Simulation summary

Within DFT-r2SCAN, trigonal RbNaPdF₆ (space group P312, No. 149) is found to have an average Rb Bader charge of 0.94 e, an average Na Bader charge of 0.91 e, an average Pd Bader charge of 1.89 e and an average F Bader charge of -0.62 e.
Within r2SCAN+rVV10, orthorhombic CsK₂CuS₂ (space group Pnnm, No. 58) is found to have an average Cs Bader charge of 0.76 e, an average K Bader charge of 0.80 e, an average Cu Bader charge of 0.17 e and an average S Bader charge of -1.26 e.
Within r2SCAN+U, monoclinic MnFe₂(PO₄)₃ (space group C2/c, No. 15) is found to have an average Mn Bader charge of 1.94 e, an average Fe Bader charge of 2.05 e, an average P Bader charge of 3.90 e and an average O Bader charge of -1.48 e.
Within DFT-r2SCAN, orthorhombic V₂RuB₂ (space group Cmmm, No. 65) is found to have an average V Bader charge of 1.26 e, an average Ru Bader charge of -0.74 e and an average B Bader charge of -0.89 e.
Within r2SCAN+rVV10, triclinic C₈H₁₁Cl₂N₃O₄ (space group P1̄, No. 2) is found to have an average C Bader charge of 0.89 e, an average H Bader charge of 0.21 e, an average O Bader charge of -1.21 e, an average N Bader charge of -1.35 e and an average Cl Bader charge of -0.24 e.
triclinic CuGa₂SeS₃ (space group P1, No. 1) was studied in DFT-r2SCAN, where its average Cu Bader charge equals 0.63 e, its average Ga Bader charge equals 1.24 e, its average Se Bader charge equals -0.60 e and its average S Bader charge equals -0.84 e.
Ba5ScS6 (space group C2/m) was studied in r2SCAN+rVV10, where its average Ba Bader charge equals 1.38 e, its average Sc Bader charge equals 1.86 e and its average S Bader charge equals -1.46 e.
trigonal Ti₂CTe₂ (space group P3̄m1, No. 164) was studied in r2SCAN+rVV10, where its average Ti Bader charge equals 1.57 e, its average C Bader charge equals -2.05 e and its average Te Bader charge equals -0.55 e.